Simulation summary

According to DFT (r2SCAN), monoclinic AlB2Ga3N6 (space group #8) (at 5 GPa) has a maximum first-shell bond length around aluminum of 1.876 angstrom and a ΔV/V_0 of -2.079 %.